Computed values

formula; case; functional; remark; ionization energy averaged over both surfaces [eV]; electron affinity referenced to the mean vacuum level of the two surfaces [eV]; calculated electronic band gap (counting any surface states) [eV]
slab model of the orthorhombic Pbcn HfO2 (011) surface (free-standing, 3 cation layers); clean slab, indexed to a 4.9 × 5.7 × 5.2 Å bulk cell; HSE06 on r²SCAN+rVV10 geometries; "not checked against measurements; the film left that phase as it relaxed, and what it became depends on the search; the k-mesh can miss a band edge"; 8.63; 3.13; 5.50
free-standing (-101) slab of monoclinic (P21/c) Hf0.5Zr0.5O2 with 8 cation layers; alternating Hf and Zr planes, 1 O per surface per 35 Å² cell replaced by 2 F each; one-shot HSE06 on r²SCAN+rVV10 orbitals and geometries; "not checked against measurements; the k-mesh can miss a band edge"; 9.41; 3.79; 5.62
unsupported 2-cation-layer ZrO2 (101) slab cleaved from the tetragonal P42/nmc phase; clean slab, indexed to a 3.6 × 3.6 × 5.2 Å bulk cell; HSE06 on r²SCAN+rVV10 geometries; "not checked against measurements; the k-mesh can miss a band edge"; 7.83; 2.37; 5.46